At the DFT-r2SCAN level, N on O's site in a stack of monoclinic HfO$_{2}$(010) between W(110) electrodes (3-fold Hf-coordinated site in m-HfO$_{2}$, 9.8 Å from the electrode's outermost plane at interface 1, 9.4×10¹³ cm⁻²) (remark: one site in one model) shows a charge state at the electrode Fermi level of -1 e, a ΔN$_{Bader}$ of the electrode due to the defect (positive for electrons gained) of -0.25, a charge state of the N atom by Bader charge partitioning of -1.66 e and a nearest-neighbor distance of the N atom, to Hf of 1.98 Å.
According to PBE0-D3(BJ)/SMD//B3LYP-D4 with 12 explicit outer waters, the aqueous equilibrium [LaF4(H2O)3]⁻ + F⁻ ⇌ [LaF5(H2O)]²⁻ + 2 H2O (remark: the same calculation in ωB97M-V/SMD missed its lab check; the method's mean absolute error on like measurements is 2.2 log units) has a log10 of the complex formation constant at 25 °C of -3.3.
According to r²SCAN-D4//ωB97X-D3(BJ), the gas-phase ion-pair formation e⁻ + Ir(MeCp)(C2H4)2 → Ir(MeCp)(C2H4)⁻ + C2H4⁺ + e⁻ (remark: not checked against measurements) has a thermochemical threshold at 0 K of 11.48 eV.
At the DD-PBE0 level, an interstitial O$_{2}$ molecule in a-InGaO with In:Ga = 3:1 (at a site beside a void where it rests at charge 0 as a triplet O2 molecule, with O bonded to In at 2.64 Å, and O bonded to In at 2.51 Å, In at 2.51 Å, Fermi level at the conduction band minimum, against O2 gas) (remark: a learned potential made the glass; not checked against measurements, and a related check on crystals missed; without dispersion; one site in one model; includes a lasting rearrangement of the glass) shows an E^f (q = -1) of 0.00 eV and an E^f (q = -2) of -0.60 eV.